monoclinic HfO2 (P21/c, monoclinic), La-for-Hf substitution neighboring a Nb-for-Hf substitution, charge +2, spin 1, about C1 symmetry, nucleus: Nb with 7 O at 1.87 to 2.27 Å, part of the defect, 7.77 Å from the atom with the most spin / PBEsol on HSE06 geometries / Voronoi spin population of the atom: 0.000 electrons
diamond-cubic Ge (Fd-3m), Cu on Ge's site, at the measured lattice, charge 0, spin 1/2, about Cs symmetry, nucleus: Ge with 1 Cu at 2.36 Å and 3 Ge at 2.43 to 2.48 Å, 2.36 Å from the atom with the most spin, mean of 2 alike / r2SCAN on HSE06 geometries (remark: probably depends on the cell's size; sensitive to the k-mesh) / Voronoi spin population of the atom: 0.107 electrons
3C-SiC, Au-for-Si substitution, 3C polytype, charge +2, spin 1/2, about C3v symmetry, nucleus: Si with 4 C at 1.87 to 1.88 Å, 1.88 Å from the atom with the most spin, mean of 3 alike / r2SCAN on HSE06 geometries / Voronoi spin population of the atom: 0.005 electrons
low quartz (SiO2), Hg-for-Si substitution, charge -1, spin 1/2, about C2 symmetry, nucleus: Si with 4 O at 1.59 to 1.63 Å, 3.21 Å from the atom with the most spin, mean of 2 alike / PBEsol on HSE06 geometries / Voronoi spin population of the atom: 0.002 electrons
hexagonal La2O3 (P-3m1, trigonal), Zr-for-La substitution neighboring the O vacancy, charge +2, spin 1/2, on the O site with 4 La at a mean 2.39 Å, about C3v symmetry, nucleus: La with 7 O at 2.37 to 2.72 Å, 3.92 Å from the atom with the most spin, mean of 3 alike / DD-PBE0 on HSE06 geometries / Voronoi spin population of the atom: 0.001 electrons
diamond cubic Si (Fd-3m, cubic), Pt substitutional neighboring a Se substitutional, charge 0, spin 1, about C3v symmetry, nucleus: Pt with 3 Si at 2.31 to 2.32 Å and 1 Se at 2.50 Å, part of the defect and with the most spin / r2SCAN on HSE06 geometries (remark: the ground state is unsure; sensitive to the k-mesh) / Voronoi spin population of the atom: 0.448 electrons
2H-AlN, Mg-for-Al substitution neighboring a Zn-for-Al substitution, charge -1, spin 1/2, about Cs symmetry, nucleus: N with 4 Al at 1.88 to 1.90 Å, 2.95 Å from the atom with the most spin, mean of 2 alike / r2SCAN on HSE06 geometries / Voronoi spin population of the atom: 0.027 electrons
ordered Hf0.5Zr0.5O2 (Pc, monoclinic), Fe-for-Hf substitution, polar orthorhombic phase, Hf and Zr in alternate (001) planes, charge +1, spin 5/2, about C1 symmetry, nucleus: Fe with 6 O at 1.86 to 2.16 Å, part of the defect and with the most spin / PBEsol on HSE06 geometries (remark: a lower, rearranged state exists; not a gapped ground state in this method) / Voronoi spin population of the atom: 3.245 electrons
monoclinic ZrO2, Pt-for-Zr substitution, charge +2, spin 1, about C1 symmetry, nucleus: Pt with 6 O at 1.93 to 1.98 Å, part of the defect, 1.96 Å from the atom with the most spin / DD-PBE0 on HSE06 geometries (remark: a lower, rearranged state exists) / Voronoi spin population of the atom: 0.556 electrons
BN (F-43m), Mn on B's site, charge -1, spin 5/2, about Td symmetry, nucleus: Mn with 4 N at 1.86 Å, part of the defect and with the most spin / r2SCAN on HSE06 geometries / Voronoi spin population of the atom: 4.076 electrons
rutile SnO2 (P42/mnm), N on O's site next to N on O's site, charge +1, spin 1/2, about C1 symmetry, nucleus: Sn with 5 O at 2.05 to 2.10 Å and 1 N at 2.17 Å, 2.95 Å from the atom with the most spin / DD-PBE0 on HSE06 geometries (remark: this charge is never the stable one) / Voronoi spin population of the atom: 0.017 electrons
wurtzite GaN (P63mc, hexagonal), In-for-Ga substitution neighboring a Mn-for-Ga substitution, charge +2, spin 1, about C1 symmetry, nucleus: Mn with 4 N at 1.78 to 1.82 Å, part of the defect and with the most spin / HSE06 / Voronoi spin population of the atom: 2.224 electrons / spin-up minus spin-down s occupation in the atom's PAW sphere: 0.016 electrons / spin-up minus spin-down p occupation in the atom's PAW sphere: -0.009 electrons / d-projected spin magnetization within the atom's PAW sphere: 2.189 electrons
cubic InP (F-43m, cubic), Sn-for-In substitution neighboring the P vacancy, charge +1, spin 1/2, about Cs symmetry, nucleus: Sn with 3 P at 2.61 Å, part of the defect, 3.85 Å from the atom with the most spin / r2SCAN on HSE06 geometries (remark: this charge is never the stable one) / Voronoi spin population of the atom: 0.107 electrons
zinc-blende Si0.5Ge0.5, Cr-for-Si substitution, an ordered alloy, charge 0, spin 1, about Td symmetry, nucleus: Si with 4 Ge at 2.40 Å, 6.79 Å from the atom with the most spin, mean of 12 alike / r2SCAN on HSE06 geometries (remark: may be spin-contaminated) / Voronoi spin population of the atom: 0.001 electrons
α-Al2O3 (R-3c, rhombohedral), F-for-O substitution neighboring an Y-for-Al substitution, charge 0, spin 1/2, about C1 symmetry, nucleus: Y with 6 O at 2.08 to 2.97 Å and 1 F at 2.12 Å, part of the defect and with the most spin / HSE06 (remark: this charge is never the stable one) / Voronoi spin population of the atom: 0.312 electrons / spin-up minus spin-down s occupation in the atom's PAW sphere: 0.017 electrons / spin-up minus spin-down p occupation in the atom's PAW sphere: 0.050 electrons / d-projected spin magnetization within the atom's PAW sphere: 0.335 electrons / f-electron spin density integrated over the atomic PAW sphere: 0.013 electrons
3C-GaP, Mg-for-Ga substitution neighboring a H interstitial defect, charge -1, spin 1/2, about Cs symmetry, nucleus: P with 4 Ga at 2.35 to 2.37 Å, 2.37 Å from the atom with the most spin / PBEsol on HSE06 geometries (remark: this charge is never the stable one) / Voronoi spin population of the atom: 0.062 electrons
cubic GaAs, Mn-for-Ga substitution, charge 0, spin 2, about C3v symmetry, nucleus: Ga with 4 As at 2.44 to 2.46 Å, 4.01 Å from the atom with the most spin, mean of 3 alike / DD-PBE0 on HSE06 geometries / Voronoi spin population of the atom: 0.009 electrons
cubic Y2O3, Al-for-Y substitution neighboring a N-for-O substitution, charge +2, spin 1/2, on the Y site with 6 O at a mean 2.28 Å, about C1 symmetry, nucleus: Al with 3 O at 1.78 to 1.81 Å and 1 N at 1.92 Å, part of the defect, 1.92 Å from the atom with the most spin / r2SCAN on HSE06 geometries / Voronoi spin population of the atom: -0.002 electrons